DFT results

formula, symmetry, method, result
ScZrBi, "Pmmn, #59", DFT (PBE), total magnetic moment per atom 0.00 μ_B/atom
RaYMn2O5, "P4/mmm, #123", DFT (r2SCAN), heat of formation -2.77 eV per atom